- MgZn₅S₅Se in Pm, No. 6: DFT (r2SCAN) cell length a 6.720 angstrom, b-axis length 3.873 angstrom, length of lattice vector c 9.488 angstrom
- Cu5In in P-62m, Pb substituting for In, 1 in 6: DFT (r2SCAN) cell length a 4.633 angstrom, length of lattice vector c 4.251 angstrom, average nearest-neighbor distance at the 12-coordinate dopant site 2.734 angstrom, change in average atomic volume 1.164 %
- TaCl₃Br in Immm, No. 71: r²SCAN+D3(BJ) cell length a 6.858 angstrom, b-axis length 8.135 angstrom, length of lattice vector c 9.341 angstrom
- Mn₃Co₇Pt₂ in Pm, No. 6: DFT (PBEsol) (remark: doubtful) cell length a 5.068 angstrom, b-axis length 3.530 angstrom, length of lattice vector c 8.001 angstrom
- Ag3AuSe2 in I4132, Bi substituting for Se, 12.5% Bi: DFT (r2SCAN) cell length a 10.09 angstrom, average nearest-neighbor distance at the 7-coordinate dopant site 2.914 angstrom, change in average atomic volume 1.645 %
- lanthanum zirconate in Fd-3m, No. 227, Zr-site Te (Te_Zr), 1 in 8: hybrid DFT (HSE06) cell length a 10.82 angstrom, average nearest-neighbor distance at the 6-coordinate dopant site 2.186 angstrom, change in average atomic volume 0.990 %
- HfS3 in P21/m, In substituting for S (site 1 of 3), 16.7% In: r²SCAN+rVV10 cell length a 5.056 angstrom, b-axis length 3.550 angstrom, length of lattice vector c 9.953 angstrom, mean separation between the doped site and its nearest neighbour (NN) 3.084 angstrom, change in average atomic volume 9.257 %
- InSn in Pmmn: DFT (r2SCAN) cell length a 3.464 angstrom, b-axis length 4.477 angstrom, length of lattice vector c 6.931 angstrom, calculated density 7.216 g cm⁻³, mean distance to the closest neighbouring atom 3.305 angstrom, shortest interatomic distance 3.302 angstrom
- Sr₂LaCoMnO₇ in I4mm, No. 107, O-site N (N_O) (next to 1 Co and 1 Mn), 1 in 28: DFT (PBEsol) cell length a 3.803 angstrom, length of lattice vector c 19.77 angstrom, average nearest-neighbor distance at the 2-coordinate dopant site 1.855 angstrom, change in average atomic volume 0.388 %
- MoPd₂ in I4/mmm, No. 139, Pd-site Cu (Cu_Pd), 1 in 18: DFT (r2SCAN) cell length a 2.732 angstrom, length of lattice vector c 11.92 angstrom, average nearest-neighbor distance at the 12-coordinate dopant site 2.753 angstrom, change in average atomic volume -0.656 %
- Hf₃TiS₅Se₃ in Cm, No. 8, Se-site P (P_Se) (next to 2 Hf and 1 Ti), 1 in 9: r²SCAN+D3(BJ) cell length a 12.51 angstrom, b-axis length 7.224 angstrom, length of lattice vector c 5.929 angstrom, average nearest-neighbor distance at the 3-coordinate dopant site 2.498 angstrom, change in average atomic volume -1.415 %
- Sc3In2Al3N8 in P2/m, Si substituting for Al (site 1 of 2), 1 in 6: DFT (r2SCAN) cell length a 5.356 angstrom, b-axis length 6.222 angstrom, length of lattice vector c 5.332 angstrom, average nearest-neighbor distance at the 6-coordinate dopant site 2.003 angstrom, change in average atomic volume -0.636 %
- YAgHfS₄ in Imma, No. 74: DFT (r2SCAN) cell length a 7.558 angstrom, b-axis length 7.888 angstrom, length of lattice vector c 11.01 angstrom
- NbCrGaC in P6₃mc, No. 186, C-site B (B_C), 1 in 8: DFT (r2SCAN) cell length a 3.033 angstrom, length of lattice vector c 12.84 angstrom, average nearest-neighbor distance at the 6-coordinate dopant site 2.123 angstrom, change in average atomic volume 0.352 %
- Ba₂SrNBi in P2/m, No. 10, Bi-site As (As_Bi), 1 in 6: DFT (PBEsol) cell length a 5.182 angstrom, b-axis length 5.436 angstrom, length of lattice vector c 5.454 angstrom, average nearest-neighbor distance at the 12-coordinate dopant site 3.753 angstrom, change in average atomic volume -1.312 %
- Ta₂NbWC₃ in R3m, No. 160: DFT (r2SCAN) cell length a 3.105 angstrom, length of lattice vector c 30.25 angstrom, calculated density 13.30 g cm⁻³, mean distance to the closest neighbouring atom 2.174 angstrom, shortest interatomic distance 2.093 angstrom